Within r2SCAN, SnTb3C (Pm-3m) (remark: 4f moments left out) is found to have a net spin moment of 0.00 μB per atom.

Sn<sub>3</sub>V<sub>2</sub>Ti<sub>3</sub> (P6<sub>3</sub>/mcm) was studied in r2SCAN, where its net spin moment equals 0.00 μB per atom.

Within r2SCAN, Fe2UGeSi (I4mm) is found to have a net spin moment of 0.47 μB per atom.

Within r2SCAN, Pd<sub>2</sub>Y<sub>5</sub>Sb (I4/mcm) is found to have a net spin moment of 0.00 μB per atom.

TiNF (titanium nitride fluoride) (Pmmn) was studied in r2SCAN+D4, where its net spin moment equals 0.00 μB per atom.

HgHf2CS2 (R-3m) was studied in r2SCAN+rVV10, where its net spin moment equals 0.00 μB per atom.

Within r2SCAN, Ra2Sc2O5 (Ima2) is found to have a net spin moment of 0.00 μB per atom.

Th<sub>2</sub>AsTe<sub>2</sub> (Cmcm) was studied in r2SCAN, where its net spin moment equals 0.00 μB per atom.

Within r2SCAN+rVV10, AgAlO2 (Pna21) is found to have a net spin moment of 0.00 μB per atom.

Al<sub>6</sub>Ru (Cmcm) was studied in r2SCAN, where its net spin moment equals 0.00 μB per atom.

BiPdBaH (P3m1) was studied in r2SCAN+rVV10, where its net spin moment equals 0.00 μB per atom.

Within r2SCAN+D4, AlSe (aluminum monoselenide) (R3m) is found to have a net spin moment of 0.00 μB per atom.

GaZnCo<sub>2</sub> (I4/mmm) was studied in r2SCAN, where its net spin moment equals 0.00 μB per atom.

Pt<sub>2</sub>CaBa (Pmmn) was studied in r2SCAN, where its net spin moment equals 0.00 μB per atom.

zinc-blende GaP (F-43m) was studied in optB86b-vdW, where its net spin moment equals 0.00 μB per atom.

InIrLa (Pnma) was studied in r2SCAN, where its net spin moment equals 0.00 μB per atom.